Within r²SCAN, Na<sub>3</sub>CaCoFe<sub>3</sub>O<sub>8</sub> (space group P-4) is found to have a ΔE<sub>f</sub> of -1.8 eV atom⁻¹.

Within r²SCAN, Ra<sub>2</sub>BaUO<sub>6</sub> (space group P1) is found to have a net magnetic moment μ of 0.0 μB/atom.